DFT results

crystal; case; method; remark; C 1s BE (vs. E_vac of the adsorbate-free surface, one-point calibration to experiment) [eV]
α-cristobalite SiO2(101) with 4.9 single silanols per nm²; "C atom (bonded to H and 3 C; one of 3 alike) of intact adsorbed Al(iBu)3, coverage 0.61 per nm²"; PBEsol ΔSCF on r²SCAN+rVV10 geometries; its lab check passed, but had no case like this; 289.78